Computed values

- otherwise H-terminated Si(001)-(2×1) with rebonded SB steps, reaction SiH2Cl* + H* → SiH2* + HCl(g) (elimination from an adsorbed fragment; the group's Cl leaves with the other site's H, and its Si atom bonds to that site) at two neighbouring rebonded atoms at a step's foot (Si-SiH2Cl and Si-H), 4.73 nm² cell: transition-state theory on ωB97M-V//r²SCAN+rVV10 (remark: not checked against measurements) log10 of the rate constant of crossing the barrier in s⁻¹ (400 °C) -9.7, log10 of the rate constant of crossing the barrier in s⁻¹ (600 °C) -4.5, log10 of the rate constant of crossing the barrier in s⁻¹ (800 °C) -1.2, log10 of the rate constant of crossing the barrier in s⁻¹ (1000 °C) 1.1